Crystal	Case	Theory	Remark	Core-level C 1s binding-energy shift (relative to C bonded to 3 H and C in gaseous SiH2(NEt2)2) [eV]
low-cristobalite SiO₂ (101) facet terminated by single silanols at 4.9/nm²	C atom (in C4H11NSi; bonded to 3 H and C; one of 2 alike) of the adsorbed product of the step O-SiH2(NEt2)* + H → O-SiH(NEt2)* + H2 (earlier: SiH2(NEt2)2 binds at O-H and loses NEt2 as HNEt2), adsorbed at a surface density of 0.61 × 10¹⁴ per cm²	HSE06 ΔSCF on r²SCAN+rVV10 geometries	not checked against measurements; the product may have lower forms	0.13